DFT results

## low-density amorphous InGaZnO₄ (5.24 g/cm³), O atom (neighbours Ga at 1.85 Å (which has 4 O), Ga at 1.86 Å (4 O), In at 2.14 Å (5 O)), defect-free, melt-quenched sample 7
r²SCAN ΔSCF results
remark: not checked against measurements; a learned potential made the glass
core-level O 1s binding-energy shift (relative to its element's mean in the defect-free film): 0.25 eV

## Hf₀.₅Zr₀.₅O₂ on SiO₂ (both amorphous), O atom (bonded to 1 Si at 1.61 Å and 1 Zr at 1.95 Å with an angle of 159°; 0.1 Å into the amorphous Hf0.5Zr0.5O2 from the interface) in a stack
r²SCAN ΔSCF on HSE06 geometries results
remark: atoms' shifts narrowly missed their lab check; one small model of the interface
core-level O 1s binding-energy shift (relative to the mean line inside the amorphous Hf0.5Zr0.5O2): 0.14 eV

## α-cristobalite SiO₂ (101) with silanol number αOH = 4.9 nm⁻² (single silanols), O atom (bonded to C and Al) of intact adsorbed Al(OiPr)3, areal coverage of 0.61 per square nanometer
PBEsol ΔSCF on r²SCAN+rVV10 geometries results
remark: not checked against measurements
core-level O 1s binding-energy shift (relative to O bonded to C and Al in gaseous Al(OiPr)3): -0.66 eV

## HfO2/SiO2 on Si(001) (model 2), O atom (bonded to 3 Hf at 1.98 to 2.10 Å; 1.7 Å into the amorphous HfO2 from the SiO2/HfO2 interface nearest the channel's lower face) in a stack
PBEsol ΔSCF on HSE06 geometries results
remark: atoms' shifts narrowly missed their lab check; one small model of the interface; includes this model's interface dipole
core-level O 1s binding-energy shift (relative to the mean line inside the amorphous SiO2 on the channel's upper face): -1.78 eV
initial-state part of the O 1s shift (relative to the mean line inside the amorphous SiO2 on the channel's upper face): -0.75 eV
final-state (screening) part of the O 1s shift (relative to the mean line inside the amorphous SiO2 on the channel's upper face): -1.03 eV